| compound | case | theory | remark | overall reaction energy per removed atom [eV] |
|---|---|---|---|---|
| fluorinated α-Al2O3(0001), with 15.3 F per nm² | reaction Al* + 3 F* + Al(CH3)3(g) → Al vacancy + AlF2(CH3)(g) + AlF(CH3)2(g) at a top Al atom (originally bonded to 3 O and 3 F), 1.37 nm² cell | ωB97M-V//r2SCAN+rVV10 | r2SCAN+rVV10 missed its lab check on which materials etch | 4.25 |
| α-AlF3(01-12) with one added AlF3 unit | reaction Al* + 3 F* + TMEDA(g) → AlF3(TMEDA)(g) (TMEDA = tetramethylethylenediamine) at the added Al atom (originally bonded to 5 F), 1.92 nm² cell | rev-vdW-DF2//r2SCAN+rVV10 | not checked against measurements | 0.86 |
| HfF4(100) with one added HfF4 unit | reaction Hf* + 4 F* + 4 CH4(g) → Hf(CH3)4(g) + 4 HF(g) at the added Hf atom (originally bonded to 6 F), lateral cell area of 1.52 nm² | HSE06-D3(BJ)//r2SCAN+rVV10 | r2SCAN+rVV10 missed its lab check on which materials etch | 11.04 |